crystal & space group & functional & theoretical band gap E$_{g}$ [eV] \\
\hline
W$_{4}$MoN$_{5}$ & P$\bar{6}$m2 & optB88-vdW & 0.00 \\